{"formula": "ordered Cd0.4Hg0.6Te", "sg": "I-4m2, No. 119", "xc": "DFT (r2SCAN)", "remark": "without LO-TO splitting", "highest optical phonon frequency at Γ [cm-1]": 152}
{"formula": "BaVNiP2", "sg": "I-4m2, No. 119", "case": "-0.8% isotropic strain within the (110) plane", "xc": "DFT (r2SCAN)", "remark": "without LO-TO splitting", "highest optical phonon frequency at Γ [cm-1]": 415}